Calculated properties

With GGA-PBEsol, we obtain for HgAl5Nb6Hf3 (Cmmm) (near pair) an electronic density of states near the Fermi level (within about 0.4 eV) of 0.755 states/eV per atom and a defect–defect interaction energy (negative if attractive) of 0.016 eV.